| compound | symmetry | case | method | remark | result |
|---|---|---|---|---|---|
| free-standing (110) slab of tetragonal (P42/nmc) ZrO₂ with 2 cation layers | - | reference cell for hkl: 3.6 × 3.6 × 5.2 Å, adsorbate loading per face: 2 H₂O per 26 Å² | r²SCAN on r²SCAN+rVV10 geometries | not checked against measurements | energy with respect to the bulk monoclinic (P21/c) phase and isolated H₂O at 0 K -121.6 meV per cation; bulk energy difference ΔE, parent phase minus monoclinic (P21/c) phase 79.8 meV per cation |
| amorphous InGaZnO4 | - | O atom (neighbours Zn at 1.90 Å (which has 4 O), Zn at 1.97 Å (5 O), In at 2.11 Å (6 O), Zn at 2.26 Å (5 O)), defect-free, quenched sample 3 | LAK ΔSCF on r²SCAN geometries | not checked against measurements; a learned potential made the glass | core-electron binding energy shift ΔCEBE of O 1s from the O mean in the defect-free film -0.78 eV |
| complex of Al(C₂H₅)₂Cl with SiH₂ClCH₂CH₃ formed when Al(C₂H₅)₃ and SiH₂Cl₂ exchange ligands in the gas phase | - | singlet state | ωB97X-D3(BJ) | - | Si–C distance (bond formed in the reaction) 1.85 Å; Mayer bond order of the new Si–C bond made by the reaction 1.11 |
| a-In₂O₃ | - | In atom (bonded to 6 O; 2.84 Å from the defect) at interstitial H (charge -1; as H on metal; nearest metals In at 1.9 Å, In at 2.0 Å, In at 2.8 Å, In at 2.8 Å and In at 3.1 Å) | LAK on r²SCAN geometries | such values missed their lab check, which had only other elements; a learned potential made the glass; usually not the lowest form at this charge; includes a lasting rearrangement of the glass | ¹¹⁵In C_Q 307 MHz |
| gaseous PBr | - | name: phosphorus monobromide | ωB97M-V//ωB97X-D3(BJ) | - | P 3p character of the excess-electron orbital in the relaxed anion 91 %; Br 4p character of the excess-electron orbital in the relaxed anion 8 %; rms radius of the anion orbital holding the extra electron after geometry relaxation 1.8 Å |
| Ru(Me-amd)2 adsorbed on Al-terminated RuAl(100) | - | Me-amd: N,N'-dimethylacetamidinate | RPBE//rev-vdW-DF2 | the same calculation in rev-vdW-DF2 missed its lab check | formation energy relative to Ru(s), CH₄(g), NH₃(g) and H₂(g) 10.43 eV |
| hydroxylated monoclinic HfO2(-111), with 2.3 terminal OH and 2.3 bridging OH per nm² | - | F atom (in F5W; bonded to W, and to Hf of the surface; F-W 2.11 Å, F-surface Hf 2.09 Å) of the adsorbed product of the step O-H* + WF6 → O-WF5* + HF, coverage 0.76 per nm² | r²SCAN ΔSCF on r²SCAN+rVV10 geometries | not checked against measurements; the product may have lower forms | ΔBE(F 1s) vs. F bonded to W in WF₆(g) -3.10 eV; initial-state component of the F 1s binding energy shift with respect to F bound to W in gaseous WF₆ -1.83 eV; F 1s core-level shift minus its initial-state part, relative to F bonded to W in gas-phase WF₆ -1.27 eV |
| Zr₅SiSb₃ | P6₃/mcm | geometry optimized at the r²SCAN level | r²SCAN with spin–orbit coupling + Boltzmann transport with a constant mean free path | the same calculation in r2SCAN missed its lab check | Hall carrier density at 295 K from the absolute value of the average Hall coefficient 0.388 ×10²² cm⁻³; Hall mobility per nm of mean free path at 295 K 5.43 cm2/V·s |